{"compound": "(100)-oriented TaB2 surface", "space_group": "I4_1/amd, #141", "system": "9.5 Å thick film", "method": "DFT (r2SCAN)", "surface energy per unit area [J m⁻²]": 2.50}
{"compound": "(100)-oriented VCu3O6 surface", "space_group": "Cmc2_1, #36", "system": "7.9 Å thick film", "method": "DFT (PBEsol)", "remark": "doubtful", "surface energy per unit area [J m⁻²]": 0.37}